formula; space group; method; mixing energy relative to Ba3SiO5 and Ba3GeO5 in the I4/mcm structure [meV/atom]
Ba6SiGeO10; I-42m; DFT (PBEsol); 2.282